r²SCAN+rVV10 on r²SCAN geometries run on additional cobalt atom in the amorphous GeSe2 matrix, charge +1, mean over cells (remark: not checked against measurements; a learned potential made the glass; the guest binds to a flaw of the glass in some cells) finished: ΔE‡ for 10 Å migration from the lowest-energy site = 1.12 eV
DD-PBE0 run on fluorine incorporated in place of oxygen in an amorphous oxide of In, Ga and Zn in the atomic ratio 3:1:2, at an O site originally bonded to Ga at 1.85 Å, Zn at 2.02 Å, Zn at 2.05 Å, In at 2.11 Å (remark: a learned potential made the glass; not checked against measurements; one site in one model; the ion has left its site, so it's more like an interstitial near a neutral vacancy; includes a lasting rearrangement of the glass) finished: (+1/-1) thermodynamic transition level below the conduction band edge = -0.46 eV
r2SCAN meta-GGA run on amorphous In-Ga-Zn oxide (In:Ga:Zn = 1:3:6), Ga atom (bonded to 4 O; 3.10 Å from the defect) at interstitial H (charge +1; as a hydroxyl; nearest metals Ga at 2.4 Å, In at 2.6 Å, In at 2.6 Å, Zn at 2.7 Å and Zn at 2.9 Å) (remark: such values missed their lab check; a learned potential made the glass) finished: gallium-71 quadrupolar coupling C_Q = 19.8 MHz, η (EFG) = 0.69
TASK run on O vacancy close to the Si(110)/SiO2 interface, 3.5 Å into the amorphous SiO2 from interface 1, at a site bonded to 2 Si (remark: one site in one model; shallow levels aren't counted) finished: most stable charge state over the full Si bandgap = 0.00 e
detailed balance with unit sticking on rev-vdW-DF2 run on Hdmap adsorbed on Ni-terminated δ-Ni2Si(100) (axes b < a < c), Hdmap: 1-dimethylamino-2-propanol (remark: this method missed its lab check on binding energies) finished: log10(k_des/s⁻¹) at 200 °C = 0.7, log10(k_des/s⁻¹) at 300 °C = 3.8, log10(k_des/s⁻¹) at 400 °C = 6.0
r²SCAN on HSE06 geometries run on monoclinic HfO2 (space group P21/c), C interstitial, charge -1, spin 1/2, about C1 symmetry, nucleus: O with 4 Hf at 2.12 to 2.32 Å, 2.64 Å from the atom with the most spin (remark: this charge is never the stable one; the sign means little, as η is near 1) finished: ¹⁷O quadrupolar coupling constant C_Q = 0.52 MHz
HSE06 ΔSCF on r²SCAN+rVV10 geometries run on silanol-terminated SiO2 (α-cristobalite, (101) face) with 4.9 single ≡Si–OH sites per nm², C atom (in C2H5Zn; bonded to 3 H and C) of the adsorbed product of the step O-SiMe3* + ZnEt2 → O-ZnEt* + SiMe3Et (earlier: SiMe3(NMe2) binds at O-H and loses NMe2 as HNMe2), coverage 0.61 per nm² (remark: not checked against measurements; the product may have lower forms) finished: core-level C 1s binding-energy shift (relative to C bonded to 3 H and C in gaseous ZnEt2) = -0.24 eV
transition-state theory on ωB97M-V//r²SCAN+rVV10 run on Si(110):H with one H per top Si, etch step (*Si)(*SiH)SiF2 + H2O(g) → (*Si)SiF2(OH) + *SiH2 (H2O breaking the Si-Si chain bond; once the site has reacted with 1 HF), 1.25 nm² cell (remark: r2SCAN+rVV10 missed its lab check on barriers) finished: log10 r (r in s⁻¹ per free site) from the gas phase at 1 Torr, 25 °C = -18.2, log10 r (r in s⁻¹ per free site) from the gas phase at 1 Torr, 250 °C = -9.6, log10 r (r in s⁻¹ per free site) from the gas phase at 1 Torr, 600 °C = -4.9, log10 of the first-order rate constant in s⁻¹ for reaction of the adsorbed reactant at 25 °C = -12.1, log10 of the first-order rate constant in s⁻¹ for reaction of the adsorbed reactant at 250 °C = -2.4